AlBAs₂ in R3m, rhombohedral; PET-OMat-S (machine-learned potential); mean lattice thermal conductivity at 300 K: 53.50 W/(m K); lattice thermal conductivity across the c axis at 300 K: 53.08 W/(m K); lattice thermal conductivity along the c axis at 300 K: 54.34 W/(m K); mean lattice thermal conductivity at 300 K with a single isotope of each element: 54.08 W/(m K)